HfTiSe2Te2 [P2/m], sheet, 2 layers by DFT (LDA) -> DOS near EF (about ±0.2 eV) 0.297 states/eV per atom